Calculated properties

hydroxylated α-phase Al₂O₃(0001) at 15.3 bridging OH per nm², reaction O-H* + Al2Cl6 → O-Al2Cl5* + HCl (first ligand exchange), simulation cell of area 1.37 nm² by rev-vdW-DF2//r2SCAN+rVV10 (remark: r2SCAN+rVV10 missed its lab check on barriers; a barrierless path may exist; a higher saddle may lie on the way) -> activation energy from the adsorbed state 1.12 eV, E(TS) − E(separated reactants) -2.00 eV
gaseous P(vinyl)3, name: trivinylphosphine by binary-encounter-Bethe (BEB) theory on G0W0 levels//ωB97X-D3(BJ) (remark: this method missed its lab check) -> peak total electron-impact ionisation cross-section 19.7 Å²